Calculated properties

rhombohedral Ba₂SrMg₉ (R3̄m)
functional: r2SCAN
Sr quadrupolar coupling constant CQ (absolute value): 12.5 MHz
highest-frequency Sr NQR line: 2.09 MHz

triclinic NBrCl (P1̄)
functional: r2SCAN+rVV10 shifted to the HSE06 gap
direct absorption onset at α = 1 μm⁻¹: 3.51 eV
calculated absorption edge offset above Eg: 0.47 eV
direct absorption onset at α = 10 μm⁻¹: 3.81 eV
direct absorption coefficient at 589 nm: 0.00 per μm
limiting efficiency of a 0.5-micrometre-thick solar cell based on the direct absorption spectrum: 1.4 %